We ran r2SCAN+rVV10 on a neutral S vacancy (next to 3 Mo) in WMo3S2Te6 in Cm (24-atom cell, from the pure elements) and found that its E_f is 3.75 eV.
When Zn substituting for Cu (next to 8 Al, 1 Cu and 5 Ir) in Ir2Ni3Cu3Al8 in P4mm (1 in 6) is calculated with HISS, the density of electronic states g(E) within roughly 0.4 eV on either side of the Fermi level is 0.241 states/eV per atom.
When a sheet of Mn2GeBr6 in C2/m (2-layer) is calculated with HISS, the conduction band minimum below the vacuum level is 3.07 eV.
We ran r²SCAN on a (010)-oriented surface of OsLi3O4 in C2/m (5.8 Å thin film) (remark: not the ground state) and found that its maximum local spin moment is 1.471 μ_B.
We ran HSE06 on the (11-20) surface of Pb5Se2Te3 in R-3m (4.5 Å film) and found that its surface energy γ is 0.18 J m-2.
We ran r²SCAN on a (110)-oriented surface of Al4Ru5Ti in P4/mmm (8.5 Å thin film) and found that its surface energy γ is 2.50 J m-2.
We ran r²SCAN on Ti substituting for Ta in TaRhAl2 in P4/mmm (1 in 8) and found that its substitution energy E_sub is -0.42 eV.
When InGa2Al3P6 in C2 is calculated with PBEsol, the formation enthalpy is -0.45 eV per atom.
When a (010)-oriented surface of CoMo2W2 in Cm (6.3 Å thin film) is calculated with HSE06 (remark: doubtful: it includes the strain energy of another functional's geometry), the surface energy γ is 3.34 J m-2.
When the (001) surface of Mg2PdSn2 in I41/amd (9.8 Å film) is calculated with mBEEF, the computed band-gap energy is 0.00 eV.
We ran r²SCAN on a neutral ruthenium-on-tungsten antisite in IrRu5W2 in I4/mmm (32 atoms per supercell) and found that its density of electronic states g(E) within roughly 0.4 eV on either side of the Fermi level is 0.814 states/eV per atom.
When a (11-20)-oriented surface of InCaCsBr6 in P312 (7.2 Å thin film) is calculated with HSE06, the average nearest-neighbor distance ⟨dNN⟩ is 2.728 angstrom, the slab thickness between the outermost nuclei is 6.989 angstrom and the minimum interatomic distance is 2.503 angstrom.
We ran r²SCAN on antimony-site molybdenum in MnBa3Sb2O9 in P-3m1 (1 out of 4) and found that its unit cell dimension a is 5.821 angstrom, its unit cell dimension c is 7.133 angstrom, its mean dopant-site bond length (CN = 6) is 1.991 angstrom and its per-atom volume change ΔV/V0 is 0.185 %.
When ZnAgSc4 in P4/mmm is calculated with mBEEF, the computed band-gap energy is 0.00 eV.
We ran PBEsol on the (001) surface of Sm2S3 in Pnma (7.5 Å film) and found that its WF is 6.44 eV.
When a (11-20)-oriented surface of CuNi2Co in R-3m (3.7 Å thin film) is calculated with r²SCAN, the average nearest-neighbor distance ⟨dNN⟩ is 2.334 angstrom, the slab thickness between the outermost nuclei is 2.434 angstrom and the minimum interatomic distance is 2.191 angstrom.
We ran r²SCAN on rhodium-site copper in BiInRh in F-43m (1 out of 8) and found that its unit cell dimension a is 6.498 angstrom, its mean dopant-site bond length (CN = 8) is 2.847 angstrom and its per-atom volume change ΔV/V0 is 0.322 %.
We ran N12 on a neutral silicon-on-tin antisite (site 2 of 2) in Sn2Si5CGe6 in P1 (28 atoms per supercell) and found that its computed energy gap between occupied and unoccupied states is 0.000 eV.
When the neutral selenium vacancy (site 1 of 3) in VMo3S5Se3 in Pm (24-atom host supercell, chemical potentials taken from the elemental phases) is calculated with LDA (remark: doubtful: it includes the strain energy of another functional's geometry), the E_f is 3.06 eV.
When Zn substituting for Au (8-fold site) in Sr3Au9Ag2 in C2/m (1 in 18) is calculated with PBEsol, the density of electronic states g(E) within roughly 0.4 eV on either side of the Fermi level is 0.303 states/eV per atom.
When a (101) film of CrAl4 (about 12 Å thick ({215} on the underlying tetragonal axes), with Ga for the outermost Al) is calculated with PBEsol+DMFT, the maximum dynamically screened moment of a d shell in the paramagnetic state is 2.672 μ_B and the max. d-shell μ_inst is 3.161 μ_B.
When tin-site lithium in L12 SnPt3 (1 out of 8) is calculated with r²SCAN, the density of electronic states g(E) within roughly 0.4 eV on either side of the Fermi level is 0.437 states/eV per atom.
We ran PET-MAD-S 1.6 (machine-learned potential) on La3As2S in P-3m1 and found that its formation enthalpy is -2.08 eV per atom.
We ran vdW-DF-cx on a (100)-oriented surface of NiTiBaAs2 in I-4m2 (12.0 Å thin film) and found that its maximum local spin moment is 0.927 μ_B.
When Hf2ZrTiTe8 in C2/m is calculated with rVV10, the formation enthalpy is -0.75 eV per atom.
When the (010) surface of Rb2Si2Se5 in C2/c (8.0 Å film) is calculated with PET-OMAD-S (machine-learned potential), the surface energy γ is 0.09 J m-2.
We ran r²SCAN on the neutral oxygen vacancy (site 1 of 2) in LuSi2TaO8 in I-4m2 (36-atom host supercell, chemical potentials taken from the elemental phases) and found that its E_f is 6.12 eV.
We ran r²SCAN on the (001) surface of Rh2ZnIn5 in P42/m (3.6 Å film) and found that its surface energy γ is 1.26 J m-2.
We ran r2SCAN+SOC on a neutral Au-on-Y antisite in Mg3Y3Au2Ga in P-62m (27-atom cell, from the pure elements) (remark: doubtful: it includes the strain energy of another functional's geometry) and found that its E_f is 1.48 eV.
When platinum-site germanium (site 1 of 2) in D0c AlPt3 (Ge doping level: 4.17%) is calculated with HSE06 (remark: doubtful: the cell's symmetry or starting geometry may have kept it from a lower structure), the density of electronic states g(E) within roughly 0.4 eV on either side of the Fermi level is 0.369 states/eV per atom.
We ran PBEsol on titanium-site hafnium in ilmenite nickel titanate in R-3 (1 out of 8) (remark: not the ground state) and found that its substitution energy E_sub is -0.47 eV.
We ran PBEsol on a neutral Y vacancy (site 2 of 2) in Y2SiMoO8 in C2 (24-atom cell, from the pure elements) (remark: doubtful: it relaxed to a cell whose proportions differ from the given one's by over 8%) and found that its E_f is 14.21 eV.